{"compound": "SrLa2Au3", "space_group": "P4/mmm", "method": "DFT (r2SCAN)", "mean Bader charge (Sr) [e]": 1.35, "mean Bader charge (La) [e]": 1.51, "mean Bader charge (Au) [e]": -1.46}